- the gas-phase reaction Zr(NHtBu)(NMe2)3 → Zr(NH2)(NMe2)3 + Me2C=CH2: PBE0-D3(BJ) (remark: not checked against measurements) ΔH‡ (298 K), one step 272.3 kJ/mol, one-step activation entropy at 298 K and 1 bar -5 J/(mol K)